Computed values

a (112̄0)-oriented Al2 Ba1 Zn1 surface (space group #166) (4.3-Å-thick slab) was studied in r2SCAN+D3(BJ)-ATM, where its density of states N(E) averaged over approximately E_F ± 0.2 eV equals 0.578 states/eV per atom.
Sn1 Y2 Zn1 (space group #11) was studied in HSE06, where its density of states N(E) averaged over approximately E_F ± 0.2 eV equals 0.725 states/eV per atom.
Within WC, a (100)-oriented Au2 Pd1 Ti1 surface (space group #59) (4.7-Å-thick slab) is found to have a density of states N(E) averaged over approximately E_F ± 0.2 eV of 0.663 states/eV per atom.
A thin film exposing the (110) face of Pd1 Pt1 Sc2 (~9 Å thick, outermost Pd replaced by Ru) was studied in PBEsol (remark: doubtful), where its density of states N(E) averaged over approximately E_F ± 0.2 eV equals 0.608 states/eV per atom.
Within HSE06, Bi2 Pd5 Sr1 (space group #71) is found to have a density of states N(E) averaged over approximately E_F ± 0.2 eV of 0.325 states/eV per atom.
Within PBEsol, the (110) surface of MnFe2Ni2 (space group P4/mmm) (5.2 Å film) (remark: doubtful) is found to have a density of states N(E) averaged over approximately E_F ± 0.2 eV of 1.093 states/eV per atom, a spin polarisation of the electronic states near the Fermi level of -51.32 % and a maximum spin magnetic moment on a single atom of 3.785 Bohr magnetons.
Cl1 N1 U1 (space group #129) was studied in PBEsol (remark: doubtful), where its density of states N(E) averaged over approximately E_F ± 0.2 eV equals 1.786 states/eV per atom and its spin polarisation of the electronic states near the Fermi level equals 98.74 %.
The (001) surface of CaIn2Ir4Sn4 (space group I-42m) (14.5 Å film) was studied in MGGAC, where its density of states N(E) averaged over approximately E_F ± 0.2 eV equals 0.439 states/eV per atom.
Within GAM, a (100)-oriented Ba1 Bi1 Y1 surface (space group #139) (7.3-Å-thick slab) is found to have a density of states N(E) averaged over approximately E_F ± 0.2 eV of 1.210 states/eV per atom.
Within r2SCAN, the (111) surface of NpH2 (space group Fm-3m) (5.9 Å film) (remark: not the ground state) is found to have a density of states N(E) averaged over approximately E_F ± 0.2 eV of 0.632 states/eV per atom, a spin polarisation of the electronic states near the Fermi level of 82.36 % and a maximum spin magnetic moment on a single atom of 3.118 Bohr magnetons.
Within OFR2, Ca2Pd2Au3 (space group C2/m) is found to have a density of states N(E) averaged over approximately E_F ± 0.2 eV of 0.340 states/eV per atom.
a (100)-oriented Co3 Ni8 surface (space group #12) (7.5-Å-thick slab) was studied in HSE06, where its density of states N(E) averaged over approximately E_F ± 0.2 eV equals 0.167 states/eV per atom, its spin polarisation of the electronic states near the Fermi level equals 38.80 % and its maximum spin magnetic moment on a single atom equals 2.304 Bohr magnetons.
Within r2SCAN, a (0001)-oriented In3 Rh2 surface (space group #164) (10.9-Å-thick slab) is found to have a density of states N(E) averaged over approximately E_F ± 0.2 eV of 0.525 states/eV per atom.
a (110)-oriented Al2 Ir2 Ni1 Ru3 surface (space group #123) (7.7-Å-thick slab) was studied in HSE06, where its density of states N(E) averaged over approximately E_F ± 0.2 eV equals 0.746 states/eV per atom.
The (001) surface of Co5Ni2 (space group C2/m) (16.2 Å film) was studied in AM05, where its density of states N(E) averaged over approximately E_F ± 0.2 eV equals 1.142 states/eV per atom, its spin polarisation of the electronic states near the Fermi level equals -70.01 % and its maximum spin magnetic moment on a single atom equals 1.966 Bohr magnetons.
Within PBEsol, Pd4 Pt5 Rh1 (space group #123) is found to have a density of states N(E) averaged over approximately E_F ± 0.2 eV of 1.814 states/eV per atom.